DFT results

| compound | space group | case | functional | remark | result |
|---|---|---|---|---|---|
| ordered BeSe<sub>0.5</sub>S<sub>0.5</sub> | I-42d, no. 122 | Se vacancy (VSe) | DD-RSH-CAM | further charges may be stable | double donor level (2+/+) above E<sub>v</sub> 2.38 eV; double donor level (2+/+) below E<sub>c</sub> 1.83 eV; donor level (+/0) above E<sub>v</sub> 2.52 eV; donor level (+/0) below E<sub>c</sub> 1.70 eV |
| Ca2Al2O5 | Fmmm | Si on Al's site, site 8g at 0.32 0 0 | r2SCAN with HSE06 band edges | further charges may be stable | transition level (+/−) above E<sub>v</sub> 3.80 eV; transition level (+/−) below E<sub>c</sub> 1.35 eV |
| PrNi<sub>2</sub>In | Pmma, no. 51 | (001) slab, top layer In, then Pr | r²SCAN | - | workfunction 3.68 eV |
| chalcopyrite ZnSiAs2 | I-42d | (110) surface, ending in ZnSiAs2 over ZnSiAs2, from the bulk band edges | HSE06 | - | electron affinity 3.63 eV |
| BaCa<sub>5</sub>Te<sub>6</sub> | C2/m, no. 12 | La-for-Ba substitution (LaBa), defect formation energy minimized over growth conditions | r2SCAN+rVV10 with HSE06 band edges | further charges may be stable | E<sub>f</sub>(q = +1, E<sub>F</sub> = E<sub>VBM</sub>) -2.07 eV; E<sub>f</sub>(q = 0, E<sub>F</sub> = E<sub>VBM</sub>) 0.16 eV |
| CsGaTe<sub>2</sub> | C2/c, no. 15 | (11-1) slab, top layer Cs, then Te and Cs<sub>2</sub>Te<sub>2</sub> | r2SCAN+rVV10 | - | energy of occupied surface states above the valence band maximum 0.82 eV; unoccupied surface-state depth (E<sub>c</sub> − E<sub>ss</sub>) 0.58 eV; tensile surface stress τ averaged over in-plane directions 0.0 N/m |
| Nb<sub>5</sub>Ni<sub>4</sub>P<sub>4</sub> | I4/m, no. 87 | (100) slab, top layer P, then Nb | r²SCAN | - | perpendicular relaxation of the outermost phosphorus atoms away from the slab's central plane -0.05 Å |
| ordered Mg<sub>0.25</sub>Zn<sub>0.75</sub>S | I-42m, no. 121 | vanadium-for-Mg substitution, defect formation energy minimized over growth conditions | r2SCAN with HSE06 band edges | - | formation energy ΔE<sub>f</sub> with the Fermi level at the center of the bandgap 0.89 eV |
| B3 beryllium selenide | - | Li-for-Be substitution (LiBe), defect formation energy minimized over growth conditions | r2SCAN with HSE06 band edges | further charges may be stable | formation energy ΔE<sub>f</sub> with the Fermi level at the center of the bandgap 0.15 eV |
| olivine-type Ca<sub>2</sub>GeS<sub>4</sub> | - | (010) slab, top layer a half-occupied layer of Ca, then S, from the bulk band edges | HSE06 | - | electron affinity 2.67 eV |
| YVO<sub>3</sub> | Pnma, no. 62 | (100) slab, top layer 2 O, then Y, from the bulk band edges | r2SCAN+U | - | IP 4.19 eV |
| ZnMn<sub>3</sub>O<sub>7</sub> | R-3, no. 148 | (10-14) slab, top layer O, then O and Mn | r2SCAN+U | - | perpendicular relaxation of the outermost oxygen atoms away from the slab's central plane -0.06 Å |
| CuAu-type In<sub>0.5</sub>Ga<sub>0.5</sub>As | - | complex formed by a Si-for-In substitution and a Si-for-In substitution (SiIn–SiIn), ordered alloy | r²SCAN | - | lowest energy found relative to the nearest-neighbour configuration for defects 5.87 Å apart in charge state +2 -0.14 eV; lowest energy found relative to the nearest-neighbour configuration for defects 5.92 Å apart in charge state +2 -0.10 eV |
| CaMg<sub>2</sub>Bi<sub>2</sub> | P-3m1, no. 164 | (10-10) slab, top layer a half-occupied layer of Ca, then MgBi | r2SCAN+rVV10 | - | perpendicular relaxation of the outermost calcium atoms away from the slab's central plane -0.45 Å |
| K<sub>2</sub>TeOF<sub>4</sub> | Cmcm, no. 63 | (010) slab, top layer K, then TeF<sub>4</sub>, from the bulk band edges | HSE06 | - | electron affinity 0.08 eV |
| Zn2Ti3O8 | C2/m | (31-1) surface, ending in O over O and Ti, from the bulk band edges | HSE06 | - | IP 8.13 eV |
| akimotoite (magnesium metasilicate) | - | O interstitial (O<sub>i</sub>), defect formation energy minimized over growth conditions | r2SCAN with HSE06 band edges | further charges may be stable | formation energy ΔE<sub>f</sub> with the Fermi level at the center of the bandgap 4.23 eV |
| Ag6SbF12 | R-3 | (10-11) surface, ending in F over AgF | r²SCAN | - | workfunction 6.13 eV |
| Ag<sub>2</sub>GeTe<sub>3</sub> | Cc, no. 9 | (11-1) slab, top layer a half-occupied layer of Ag, then Ag and Te, from the bulk band edges | HSE06 | - | IP 5.57 eV |
| YRuSi | Pnma, no. 62 | (100) slab, top layer Y, then Ru | r²SCAN | - | tensile surface stress τ averaged over in-plane directions 2.4 N/m |
| alpha-alumina | - | complex formed by a La-for-Al substitution and a Zn-for-Al substitution (LaAl–ZnAl) | HSE06 | La_Al–Zn_Al(+3) may not be converged; the host may rearrange around La_Al–Zn_Al(+3) | complex binding energy (> 0 is attractive) for Fermi level at the valence band maximum 0.17 eV |
| U(P<sub>2</sub>S<sub>6</sub>)<sub>2</sub> | I4<sub>1</sub>/a, no. 88 | (101) slab, top layer 2 S, then S and P, from the bulk band edges | r2SCAN+rVV10 | - | electron affinity 5.47 eV |
| Cu<sub>3</sub>TaSe<sub>3</sub>S | R3m, no. 160 | neutral Cu vacancy (VCu), Cu-rich conditions | r²SCAN | - | formation enthalpy 1.01 eV |
| scheelite LuNbO4 | I41/a | interstitial O | r2SCAN with HSE06 band edges | - | double donor level (2+/+) above E<sub>v</sub> 0.80 eV; double donor level (2+/+) below E<sub>c</sub> 4.55 eV; donor level (+/0) above E<sub>v</sub> 0.98 eV; donor level (+/0) below E<sub>c</sub> 4.37 eV; transition level (0/2−) above E<sub>v</sub> 2.55 eV; transition level (0/2−) below E<sub>c</sub> 2.81 eV |